First-principles data

With HSE06, we obtain for InPtHfLi (F-43m, #216) a ΔH_f of -0.9 eV/atom. Calculations on Sc5InYN7 (R3m) with r2SCAN+D3(BJ) (remark: doubtful: it includes the strain energy of another functional's geometry) yield a ΔH_f of -1.9 eV/atom. With PET-OMAD-S (machine-learned potential), we obtain for TaWAu8 (Cmmm) a ΔH_f of 0.0 eV/atom. Calculations on Zr2HfC (C2/c, #15) with optB88-vdW (remark: doubtful: it includes the strain energy of another functional's geometry) yield a ΔH_f of -0.5 eV/atom. Calculations on PtNi2Te6 (R-3, #148) with PBEsol yield a ΔH_f of -0.3 eV/atom. Calculations on Tl3ClBr2 (P-3m1, #164) with MACE-MPA-0 (machine-learned potential) yield a ΔH_f of -1.0 eV/atom. Calculations on Lu2ZrO5 (C2/c) with r²SCAN yield a ΔH_f of -3.8 eV/atom. With BLYP, we obtain for LaAcCs2TeS3 (Pm, #6) a ΔH_f of -1.9 eV/atom.